Simulation summary

We ran DFT (r2SCAN) on LuCo3B2(0001) surface in P6/mmm (outermost layer LuB2, subsurface 3 Co and, on the other side, outermost layer 3 Co, subsurface LuB2) and found that its mean surface energy is 2.87 J/m² and its mean tensile surface stress averaged over directions is 2.2 N/m.

We ran DFT (r2SCAN) on the (001) surface of YPO4 in P21/c (ending in half a plane of O over Y) and found that its surface energy is 0.84 J/m2.

When CaAlF5 in P21/c is calculated with DFT (r2SCAN), the formation energy is -4.02 eV/atom.

When Tb on Dy's site in Cs3Tb2DyS6 in C2/m (in the growth that favours it most) is calculated with r2SCAN+rVV10 with HSE06 band edges, the formation energy with Fermi level in mid gap is -0.01 eV.

When O on F's site in Sn5(BF4)F9 in P21/c (site 4e at 0.36 0.64 0.61, in the growth that favours it most) is calculated with r2SCAN+rVV10 with HSE06 band edges, the formation energy with Fermi level at valence band top (charge +1) is -1.10 eV, the formation energy with Fermi level at valence band top (charge 0) is 1.41 eV and the formation energy with Fermi level at valence band top (charge -1) is 2.65 eV.

We ran hybrid DFT (HSE06) on Sc on Zn's site in wurtzite ZnO in P63mc (remark: further charges may be stable) and found that its transition level below conduction band (+1/0) is 0.03 eV.

When Ag2InGaTe2Se2(110) surface in C2 (outermost layer Ag, subsurface Te, from the bulk band edges) is calculated with hybrid DFT (HSE06), the ionization potential is 5.58 eV.

When SrZn4Ge3(100) surface in P4/mmm (outermost layer SrZn2Ge, subsurface Zn2Ge2 and, on the other side, outermost layer Zn2Ge2, subsurface SrZn2Ge) is calculated with DFT (r2SCAN), the mean surface energy is 0.81 J/m² and the mean tensile surface stress averaged over directions is 1.5 N/m.

When Y3Ag4Sn4(121) surface in Immm (outermost layer Ag, subsurface Sn) is calculated with DFT (r2SCAN), the surface energy is 0.94 J/m2.

We ran r2SCAN+rVV10 with HSE06 band edges on lead replacing thallium (PbTl) in Tl2SiS3 in P-1 (Wyckoff position 2i (0.31, 0.26, 0.61), at the chemical potential limit that most favours the defect) and found that its formation energy with Fermi level at valence band top (charge +1) is -1.08 eV, its formation energy with Fermi level at valence band top (charge 0) is 1.10 eV and its formation energy with Fermi level at valence band top (charge -1) is 3.42 eV.

When fluorine replacing oxygen (FO) in monoclinic BaBiO3 in C2/m (8j site at (0.04, 0.26, 0.3), most favorable growth conditions for the defect) is calculated with r2SCAN with HSE06 band edges (remark: further charges may be stable), the formation energy with Fermi level in mid gap is 0.63 eV.

When the complex formed by a substitutional gallium impurity and a substitutional silicon impurity (GaGe–SiGe) in Ge is calculated with DFT (r2SCAN), the binding energy (positive if they attract) (Ga_Ge(-1) + Si_Ge(0) → Ga_Ge–Si_Ge(-1)) is -0.03 eV.

We ran DFT (r2SCAN) on M-Nb2O5 in I4/mmm and found that its formation energy is -2.87 eV/atom. Experiment gives Nb2O5 (phase not stated) a formation enthalpy of -463.2 kcal/mol (298 K).

When a dilute Cu solute in Ta2N in P-31m is calculated with DFT (r2SCAN) (remark: it replaces Ta), the heat of solution at saturation is 2.14 eV and the change of volume is -1.5 Å³ per solute atom.

When SrAl2SiO3N2(001) surface in P2_12_12_1 (outermost layer O, subsurface SrAlO, from the bulk band edges) is calculated with DFT (r2SCAN), the electron affinity is 0.78 eV.

When Zn on La's site in LaZn3As3 in Pnma (in the growth that favours it most) is calculated with r2SCAN with HSE06 band edges, the formation energy with Fermi level at valence band top (charge 0) is 0.87 eV and the formation energy with Fermi level at valence band top (charge -1) is 0.88 eV.

We ran DFT (r2SCAN) on CrGe(100) surface in P2_13 (outermost layer Cr, subsurface Ge) and found that its outer atoms move out from slab middle (Cr) is -0.23 Å.

When chlorine replacing oxygen (ClO) in As2SO6 in P2_12_12 (4c site at fractional coordinates (0.12, 0.09, 0.37), growth optimized for forming this defect) is calculated with r2SCAN+rVV10 with HSE06 band edges, the formation energy with Fermi level at valence band top (charge +1) is -0.65 eV and the formation energy with Fermi level at valence band top (charge -1) is 4.12 eV.

We ran r2SCAN+rVV10 with HSE06 band edges on aluminum replacing germanium (AlGe) in Ag2CdGeTeSe3 in Cm (at the allowed chemical potentials that minimize its formation energy) and found that its formation energy with Fermi level in mid gap is 0.49 eV.

When hexagonal perovskite Ba5Ta4O15 is calculated with r2SCAN with HSE06 band edges (remark: only lower bounds), the p type limit above valence band is 1.29 eV and the n type limit below conduction band is 0.07 eV.

We ran hybrid DFT (HSE06) on the (10-2) surface of Ba4Bi2O9 in P-1 (ending in O over 2 O, from the bulk band edges) and found that its ionization potential is 5.26 eV.

We ran DFT (r2SCAN) on a neutral missing oxygen atom (VO) in Pr2O3 in Ia-3 (O-rich limit) and found that its unrelaxed formation energy is 6.72 eV and its change of net moment without 4f moments is 0.0 μB.

When sodium replacing zirconium (NaZr) in ferroelectric orthorhombic ZrO2 is calculated with hybrid DFT (HSE06), the transition level above valence band (0/-1) is 1.02 eV, the transition level below conduction band (0/-1) is 4.48 eV, the transition level above valence band (-1/-3) is 1.52 eV and the transition level below conduction band (-1/-3) is 3.99 eV.

We ran r2SCAN+rVV10 on the (10-12) surface of GeAsTe3 in P-31m (ending in Te over Te, GeAs, Te and Te, from the bulk band edges) and found that its electron affinity is 4.37 eV.